Simulation summary

## fluorinated α-Al2O3(0001), with 15.3 bridging F per nm², then modified (O replaced by 2 F: 1.5 per nm²), recoil ejection of AlF2 from the surface, kick along the outward normal to the group AlF2 as a whole, which has 3 Al-F bonds to the surface and whose Al lies 1.10 Å below the highest atom, 1.37 nm² cell at 0 K, one trajectory after a recoil of 11.42 eV
r2SCAN molecular dynamics results
kinetic energy of AlF<sub>2</sub> along the surface normal at t = 9.11 fs: 10.02 eV
kinetic energy of AlF<sub>2</sub> along the surface normal at t = 19.09 fs: 7.76 eV
kinetic energy of AlF<sub>2</sub> along the surface normal at t = 30.23 fs: 5.82 eV
kinetic energy of AlF<sub>2</sub> along the surface normal at t = 43.05 fs: 4.34 eV
kinetic energy of AlF<sub>2</sub> along the surface normal at t = 57.64 fs: 3.25 eV
kinetic energy of AlF<sub>2</sub> along the surface normal at t = 76.83 fs: 2.47 eV